- MgZn6Se5Te2 in R3m, +0.8% isotropic strain within the (0001) plane: HSE06 calculated band gap 1.3 eV
- ZnO (zinc oxide) in P63mc: PBEsol calculated smallest direct gap 0.617 eV [measured: ZnO (wurtzite, P63mc): band gap = 3.2 eV]
- Y2Hf3NbRh6 in I4mm: PET-OMat-S (machine-learned potential) shear modulus (Hill average) 30.66 GPa, Young's modulus (Hill average) 85.24 GPa, elastic constant C11 188.3 GPa, elastic constant C12 84.74 GPa, elastic constant C13 104.8 GPa, elastic constant C33 204.2 GPa
- HgIn4P4Te in R3m: HSE06 calculated smallest direct gap 0.352 eV
- Ta2TiSi3C6 in P3m1, +3% biaxial strain in the (11-20) plane, other dimensions held: r2SCAN energy relative to the unstrained cell 31.74 meV/atom, mean in-plane stress, positive in tension 13.26 GPa
- C6H3Cl3 in C2/c, -2.4% (001) biaxial strain, out-of-plane dimension fixed: HSE06+D3 mean distance to the nearest neighbour 1.314 Å, shortest distance from H to its first shell of neighbours 1.081 Å, longest distance from H to its first shell of neighbours 1.081 Å
- RhSn in P213, at 4.5 GPa: BEEF-vdW density of states within about 0.2 eV of the Fermi level 0.307 states/eV per atom
- Ti2RhNiAg2Al2 in P-4m2: PBEsol volume 15 Å³ per atom